formula, symmetry, method, result
rhombohedral LiAg3TiSe3S, #160, DFT (PBEsol), formation energy -0.63 eV/atom
orthorhombic ZrNbMo, #74, SevenNet-0 (machine-learned potential), formation energy -0.08 eV/atom
MgAg2SiS4, Pmn21, DFT (r2SCAN), bulk modulus K 60 GPa
orthorhombic CsBi2F7, #65, r²SCAN+D3(BJ)-ATM, lowest Γ-point phonon frequency excluding acoustic modes (imaginary reported as negative) -74.57 cm-1; mean clamped-ion dielectric constant 2.738; long-wavelength index of refraction (isotropic average) 1.655